Simulation summary

When LuGaSn2 [P4/nmm, no. 129] is calculated with r2SCAN, the DOS near EF (about ±0.2 eV) is 0.362 states/eV per atom.
We ran HSE06 on Co3Pd2Pt3 [P3m1] and found that its net magnetic moment μ is 1.02 μB per atom.
We ran r2SCAN on Hf3FeIr2 [P4/mmm, no. 123] and found that its mean atomic volume is 16.8 Å3/atom.
We ran SCAN on LaYTi2O6 [P4/mmm, no. 123] (same cell size and shape as LaYSc2O6) and found that its DOS near EF (about ±0.2 eV) is 0.479 states/eV per atom.